Within PET-OMAD-S (machine-learned potential), orthorhombic Ca$_{2}$ZnAsSb (Cmc2$_{1}$) is found to have a V/N of 24.7 Å^3/atom.
cubic GeS (F$\bar{4}$3m) was studied in r²SCAN+rVV10, where its crystal density equals 3.194 g cm⁻³, its average nearest-neighbour interatomic distance equals 2.605 Å, its lattice constant a equals 6.016 Å and its shortest interatomic distance involving Ge equals 2.605 Å. When GeS (amorphous) is measured, the density is 3.31 g/cm³.
Within GGA-PBEsol, cubic LiBa$_{4}$Bi$_{3}$O$_{12}$ (Im$\bar{3}$m) (uniaxial [111] strain of +1%) is found to have an energy difference ΔE with respect to the unstrained lattice of 0.596 meV per atom and an applied uniaxial stress (σ > 0 for tension) of 1.334 GPa.
orthorhombic Sn$_{4}$Zn$_{4}$Te$_{3}$Se$_{5}$ (Cmm2) (Cmm2 ordered phase, 42% dissimilar pairs) was studied in vdW-DF (remark: doubtful: it includes the strain energy of another functional's geometry), where its relative energy taking the Cmm2 atomic ordering with 58% unlike-species pairs as zero equals 0.856 meV per atom.
rhombohedral C$_{4}$Cl$_{3}$CoO$_{4}$Ge (R3) (2 GPa) was studied in TASK, where its electron effective mass m* equals 2.54 mₑ.
tetragonal La$_{2}$CoNiCu$_{2}$Si$_{4}$ (P4mm) (ε$_{biax}$ = -1.5% in the (110) plane) was studied in r²SCAN, where its optical reflectivity at a wavelength of 589 nm equals 47.39 %, its RI at 589 nm equals 2.488, its Im(ñ) at 589 nm equals 2.598, its RI at 193 nm equals 1.775 and its Im(ñ) at 193 nm equals 2.111.
Within GGA-PBEsol, cubic Cr$_{2}$As (Fm$\bar{3}$m) (remark: not the ground state) is found to have a net magnetic moment μ of 1.33 Bohr magnetons per atom.
rhombohedral Cd$_{3}$Be$_{2}$Se$_{4}$Te (R3m) was studied in HSE, where its heat of formation equals -0.61 eV/atom.
tetragonal Ga$_{4}$Bi$_{2}$SeS (I$\bar{4}$m2) was studied in rev-vdW-DF2, where its DOS within ~0.2 eV of E$_{F}$ equals 0.322 states/eV per atom.
monoclinic TiMoTaC$_{3}$ (C2) was studied in HSE, where its theoretical energy band gap equals 0.00 eV.
Within rMS-RPBEl, tetragonal Pu$_{3}$Pb (P4mm) (remark: doubtful: it includes the strain energy of another functional's geometry) is found to have a heat of formation of -0.34 eV/atom.
orthorhombic TiNb$_{3}$Ga$_{4}$ (Pmm2) (ε$_{biax}$ = +3% in the (001) plane) was studied in BEEF-vdW, where its DOS within ~0.2 eV of E$_{F}$ equals 0.483 states/eV per atom.